Simulation summary

monoclinic AgGe<sub>10</sub>O<sub>16</sub> [C2, #5] | r2SCAN | formation energy from the elements -1.53 eV/atom
monoclinic HfTa<sub>2</sub>C<sub>3</sub> [C2/m, #12] | r2SCAN | bulk elastic modulus 309 GPa